First-principles data

Formula & Symmetry & Theory & Valence-band separation E_v1 − E_v2 [eV] \\
\hline
Na3YSc2S6 & C2/m & r²SCAN & 0.00 \\
BaSnF6 & R-3m & r²SCAN & 0.36 \\
Bi2PrO4Br & P4/mmm, #123 & r²SCAN & 0.56 \\
Ca2Ge(PO4)2·2H2O & P-1 & r²SCAN & 1.19 \\
C12H16O3 & P-1, #2 & r2SCAN+rVV10 & 0.01 \\
benitoite-type TlGe3TaO9 & - & r²SCAN & 0.00 \\
CdNbO3F & P21/m & r²SCAN & 0.00 \\
InZn2LiS4 & I-42m, #121 & r²SCAN & 0.00 \\
PbLi2O3 & C2/c, #15 & r²SCAN & 0.02 \\
C7H5Cl2NS & P2_1/c, #14 & r2SCAN+rVV10 & 0.00 \\
C12H20AuF6N4Sb & P-1, #2 & r2SCAN+rVV10 & 0.36 \\
Ra2CaB2O6 & C2/m, #12 & r²SCAN & 0.02 \\
C11H11F3N2O3S & P-1, #2 & r2SCAN+rVV10 & 0.00 \\
Na6SrCl8 & Fm-3m & r2SCAN+rVV10 & 0.00 \\
Cs2TlAlH6 & Fm-3m & r²SCAN & 1.02 \\
HfPbCl6 & P-31c, #163 & r2SCAN+rVV10 & 0.00 \\